{"compound": "L12 VPd3", "system": "point defect Ni_Pd, substitution level 1/24", "method": "r2SCAN", "remark": "doubtful: the cells may be in different spin or electronic states, so their differences needn't come from the stated change", "DOS near EF (about ±0.4 eV) [states/eV per atom]": 0.929, "DOS spin polarization near EF [%]": 65.08, "largest single-site spin moment (m_max) [μ_B]": 1.846}
{"compound": "Fe6Co2PdNi3", "space_group": "P2/m", "system": "point defect Cu_Co, substitution level 1/4", "method": "HSE06", "DOS near EF (about ±0.4 eV) [states/eV per atom]": 0.359, "DOS spin polarization near EF [%]": -46.79, "cell spin magnetic moment [μ_B]": 46.56, "largest single-site spin moment (m_max) [μ_B]": 3.323}